Computed values

amorphous Ta50N32O18 with one Ta atom replaced by Bi, unweighted average over sites
functional: PBEsol on r2SCAN geometries
remark: not checked against measurements; a learned potential made the glass; some hops end in hardly any well; only 2 sites gave a value; sites were chosen for an easy hop of the host's atom
jump barrier into an adjacent tantalum vacancy: 0.93 eV